DFT results

compound, case, theory, remark, harmonic wavenumber [cm⁻¹]
α-cristobalite SiO2(101) with 4.9 single silanols per nm², "gain peak (mostly the Si-O stretch of O bonded to Mo and Si) in the infrared difference spectrum (after less before, reacting groups only, field normal to the surface, 20 cm-1 line width) of the step O-Mo(NMe2)3* → O-MoH(NMe2)2* + MeN=CH2 (earlier: Mo(NMe2)4 binds at O-H and loses NMe2 as HNMe2), 1.6 nm² cell", r2SCAN+rVV10, such values missed their lab check in r2SCAN+rVV10; the product may have lower forms, 1032